DFT results

- a-InGaZnO4 (cooling rate 3 K/ps), O atom (bonded to 2 Ga and 1 Zn at 1.82 to 1.93 Å), defect-free, quenched sample 2: HSE06 on r²SCAN geometries (remark: such values missed their lab check; a learned potential made the glass) ¹⁷O quadrupole coupling constant (C_Q) 5.15 MHz